{"formula": "O-precovered Ru(0001) (θ = 0.25 ML, hcp hollows, 2×2 structure)", "case": "reaction HfCl4 → HfCl3* + Cl* at a full inhibitor layer of butanethiol (bound by BuSH → C4H9S* + ½ H2; 5.7 per nm²), less one molecule per cell,, 1.76 nm² cell, gas at 10 Pa", "xc": "transition-state theory on r2SCAN+rVV10", "remark": "not checked against measurements; from a constrained structure, not a true saddle; the inhibitors move aside, over an unknown barrier; the reference layer relaxed to a lower form; the top may be a constrained point on the way into the layer; with estimated vibrations", "Arrhenius activation energy referenced to the adsorbed state at 250 °C [eV]": 0.69, "log10 of the attempt frequency for reaction from the adsorbed state in s⁻¹ at 250 °C": 12.1, "log10(k/s⁻¹) from the adsorbed state at 250 °C": 5.4, "log10(k_rev/s⁻¹) at 250 °C": 1.0, "log10(forward TOF / s⁻¹) at 250 °C, without the back reaction": -4.6}
{"formula": "Si(100)-(2×1) surface with one NH2 and one H per dimer and all NH2 groups aligned on one side of the row", "case": "reaction Si-H* + RuO4 → Si-(RuO4·H)*, 1.18 nm² cell, gas at 10 Pa", "xc": "transition-state theory on HSE06-D3(BJ)//r2SCAN+rVV10", "remark": "r2SCAN+rVV10 missed its lab check on sticking probabilities; a lower path may exist; a lower, reacted state exists; an electron probably moves on adsorption; its electronic state is in doubt", "log₁₀ of the net reaction rate per surface site (s⁻¹) at 150 °C, side reactions ignored": 4.3, "log₁₀ of the net reaction rate per surface site (s⁻¹) at 250 °C, side reactions ignored": 4.2, "log₁₀ of the net reaction rate per surface site (s⁻¹) at 350 °C, side reactions ignored": 4.1, "log₁₀ of the net reaction rate per surface site (s⁻¹) at 450 °C, side reactions ignored": 4.0}
{"formula": "Cu2O(100) with 5.6 bridging OH per 100 Å² (model for the native oxide on copper)", "case": "reaction butanal → butanal* (bound by its C and its O, with one of the surface's OH pulled off it and onto the C), 1.43 nm² cell", "xc": "r2SCAN+rVV10", "newly formed C-O bond length in the product [Å]": 1.42, "newly formed O-Cu bond length in the product [Å]": 1.84}
{"formula": "clean (100) surface of TiN", "case": "bis(acetylacetonato)dicarbonylruthenium adsorbed on a full inhibitor layer of butanethiol (bound by BuSH → C4H9S* + ½ H2; 5.6 per nm²), less one molecule per cell,, 1.78 nm² cell", "xc": "r2SCAN+rVV10", "remark": "its electronic state is in doubt; the reference layer relaxed to a lower form", "shortest C–H distance between the molecule and an inhibitor (C in the molecule, H in the inhibitor) [Å]": 2.60, "z(Ru, precursor) − z(top heavy atom, undisturbed layer) [Å]": 2.8, "net Bader charge of the adsorbed molecule [e]": -0.01}
{"formula": "amorphous HfO2 with 6.7 OH/nm²", "case": "HfCl4 adsorbed on a full inhibitor layer of pivalic acid (bound by tBuCOOH + OH* → C5H9O2* + H2O; 3.3 per nm²), less one molecule per cell,, 1.19 nm² cell", "xc": "r2SCAN+rVV10", "remark": "not checked against measurements; includes a rearrangement of the surface; one patch of a glass that a learned potential made", "molecular E_ads, negative for exothermic adsorption [eV]": -1.94}
{"formula": "clean (111) surface of copper", "case": "reaction Ru(EtCp)2 → Ru(EtCp)* + EtCp* (Ru(EtCp)2 = bis(ethylcyclopentadienyl)ruthenium) at a full inhibitor layer of butanoic acid (bound by nPrCOOH → C4H7O2* + ½ H2; 6.1 per nm²), 1.48 nm² cell", "xc": "optB88-vdW//r2SCAN+rVV10", "remark": "not checked against measurements; a surface atom is drawn up, over an unknown barrier; from a constrained structure, not a true saddle; the inhibitors move aside, over an unknown barrier", "apparent barrier (transition state vs. separated reactants) [eV]": 3.33, "activation energy E_a referenced to the adsorbed state [eV]": 3.99}
{"formula": "amorphous Al2O3 with 7.2 OH per nm², carrying the product of O-H* + MoCp2H2 → O-MoH2(C5H5)* + CpH", "case": "H2 adsorbed, 1.11 nm² cell", "xc": "r2SCAN+rVV10", "remark": "one patch of a glass that a learned potential made; the slab has a lower form", "shortest H–H distance between the molecule and the surface [Å]": 2.42, "net Bader charge of the adsorbed molecule [e]": 0.00}
{"formula": "m-ZrO2(-111), hydroxylated with 4.5 μ2-OH per nm², bearing the product of O-H* + MoOF4 → O-MoOF3* + HF", "case": "reaction MoOF3* + H2 → MoHF3(OH)*, 1.33 nm² cell", "xc": "HSE06-D3(BJ)//r2SCAN+rVV10", "remark": "not checked against measurements; includes a rearrangement of the surface", "activation energy E_a referenced to the adsorbed state [eV]": 1.48}
{"formula": "clean (110) surface of tungsten", "case": "MoCl5 adsorbed on a full inhibitor layer of pinacolborane (bound by HBpin → BC6H12O2* + ½ H2; 2.7 per nm²), 1.48 nm² cell", "xc": "r2SCAN+rVV10", "remark": "not checked against measurements; it binds more strongly between the inhibitors; the adsorbed precursor is ionized, so this holds only at about one per cell", "molecular E_ads, negative for exothermic adsorption [eV]": -2.22}
{"formula": "amorphous WO3 with 4.1 OH per nm² (a model of tungsten's native oxide), carrying the product of O-H* + Ru(acac)2(CO)2 → O-Ru(acac)(CO)2* + Hacac", "case": "reaction Ru(acac)(CO)2* + H2 → RuH(CO)2* + Hacac, 1.46 nm² cell", "xc": "HSE06-D3(BJ)//r2SCAN+rVV10", "remark": "not checked against measurements; a lower path may exist; one patch of a glass that a learned potential made; the precursor's own reaction is doubtful", "activation energy E_a referenced to the adsorbed state [eV]": 1.41, "apparent barrier (transition state vs. separated reactants) [eV]": 1.21}
{"formula": "clean (110) surface of molybdenum", "case": "MoO2Cl2 adsorbed on a full inhibitor layer of tris(dimethylamino)(methyl)silane (bound by SiMe(NMe2)3 → SiC5H15N2* + C2H6N*; 1.3 per nm²), less one molecule per cell,, 1.54 nm² cell", "xc": "r2SCAN+rVV10", "remark": "not checked against measurements", "molecular E_ads, negative for exothermic adsorption [eV]": -5.32}
{"formula": "disordered RuO2 layer on Ru(0001), with 3.8 OH per nm² (a model of ruthenium's native oxide), carrying the product of O-H* + MoF6 → O-MoF5* + HF", "case": "reaction MoF5* + H2 → MoHF4* + HF, 1.57 nm² cell, gas at 10 Pa", "xc": "transition-state theory on r2SCAN+rVV10", "remark": "not checked against measurements; one patch of a glass that a learned potential made; the precursor's own reaction is doubtful; the product isn't quite the equation's", "log₁₀ of the net reaction rate per surface site (s⁻¹) at 150 °C, side reactions ignored": -13.5, "log₁₀ of the net reaction rate per surface site (s⁻¹) at 250 °C, side reactions ignored": -10.5, "log₁₀ of the net reaction rate per surface site (s⁻¹) at 350 °C, side reactions ignored": -8.4, "log₁₀ of the net reaction rate per surface site (s⁻¹) at 450 °C, side reactions ignored": -6.9}
{"formula": "clean NiSi(010) (Pnma setting, b the shortest axis)", "case": "reaction Hf(NEtMe)4 → C12H31HfN4* + H* (by C-H scission; Hf(NEtMe)4 = tetrakis(ethylmethylamido)hafnium), 2.26 nm² cell", "xc": "r2SCAN+rVV10", "remark": "not checked against measurements; the slab has a lower form", "adsorbed-product state energy with respect to the isolated reactants [eV]": -2.53}
{"formula": "amorphous SiO2 with 4.1 OH/nm²", "case": "reaction [C4H12NSi]* + Mo(MeCp)(CO)2(NO) → [C4H12NSi]Mo(MeCp)(CO)(NO)* + CO (Mo(MeCp)(CO)2(NO) = dicarbonyl(methylcyclopentadienyl)(nitrosyl)molybdenum) at a full inhibitor layer of bis(dimethylamino)dimethylsilane (bound by SiMe2(NMe2)2 + H* → SiC4H12N* + C2H7N; 2.1 per nm²), less one molecule per cell,, 1.45 nm² cell, gas at 10 Pa", "xc": "transition-state theory on optB88-vdW//r2SCAN+rVV10", "remark": "not checked against measurements; an unconfirmed saddle; one patch of a glass that a learned potential made; the reference layer relaxed to a lower form; the slab has a lower form; with estimated vibrations", "log₁₀ of the net reaction rate per surface site (s⁻¹) at 150 °C, side reactions ignored": -17.6, "log₁₀ of the net reaction rate per surface site (s⁻¹) at 250 °C, side reactions ignored": -14.6, "log₁₀ of the net reaction rate per surface site (s⁻¹) at 350 °C, side reactions ignored": -12.6}
{"formula": "amorphous MoO3 with 4.1 OH per nm² (a model of molybdenum's native oxide)", "case": "reaction C4H12NOSi* + H2O → C4H13NOSi + OH* at a full inhibitor layer of bis(dimethylamino)dimethylsilane (bound by SiMe2(NMe2)2 + H* → SiC4H12N* + C2H7N; 2.0 per nm²), 1.46 nm² cell, gas at 10 Pa", "xc": "transition-state theory on HSE06-D3(BJ)//r2SCAN+rVV10", "remark": "r2SCAN+rVV10 missed its lab check on layers' densities and losses; from a constrained structure, not a true saddle; one patch of a glass that a learned potential made; with estimated vibrations", "log10(k/s⁻¹) from the adsorbed state at 250 °C": -2.5}
{"formula": "amorphous TiO2 with 4.1 OH per nm², carrying the product of O-H* + Ru(chd)(CO)3 → O-Ru(CO)3(chd·H)*", "case": "reaction Ru(CO)3(chd·H)* + H2 → RuH(CO)3* + chd·H2, 1.46 nm² cell", "xc": "r2SCAN+rVV10", "remark": "one patch of a glass that a learned potential made", "newly formed Ru-H bond length in the product [Å]": 1.61}